DFT results

Calculations on the (N$_{O}$–Ti$_{Zr}$) defect complex in monoclinic ZrO$_2$ (P2$_1$/c, monoclinic) (charge 0, spin 1/2, on the O site with 3 Zr at a mean 2.09 Å, about C1 symmetry, nucleus: Zr with 6 O at 2.05 to 2.25 Å and 1 N at 2.18 Å, 2.18 Å from the atom with the most spin) with DD-PBE0 on HSE06 geometries (remark: not checked against measurements; this charge is never the stable one) yield a quadrupole interaction constant eQV_zz/h for zirconium-91 of -26.5 MHz.